r²SCAN on HSE06 geometries predicts that the Hf_Si defect in β-silicon nitride (charge -1, spin 1/2, about Cs symmetry, nucleus: N with 2 Si at 1.65 to 1.68 Å and 1 Hf at 2.00 Å, 2.0 Å from the atom with the most spin, mean of 2 alike) (remark: in a test radical the isotropic part was over 25% off the all-electron value) has an isotropic part of the nitrogen-14 hyperfine tensor of 8.64 MHz and a ¹⁴N dipolar HFCC A_dip (A∥ = A_iso + 2A_dip) of 1.24 MHz.